Simulation summary

r2SCAN run on La2InN [Cmcm] finished: energy of formation = -1.07 eV/atom
r2SCAN run on Ca3LaCr2Ti2O12 [P1, No. 1] finished: energy of formation = -3.19 eV/atom